Computed values

DFT-PBE predicts that a layer of TiN (thickness 10 nm) with Y and O atoms along the Σ = 5 (310) CSL boundaries has a solution energy of copper of -0.678 eV, a migration barrier of copper of 1.55 eV and a boundary energy of 0.848 J/m².
VASP (PBEsol), unrelaxed predicts that a layer of TiN (thickness 2 nm) with Zr and O atoms along the Σ = 5 (210) CSL boundaries has a solution energy of copper of -0.140 eV, a migration barrier of copper of 1.11 eV and a boundary energy of 1.81 J/m².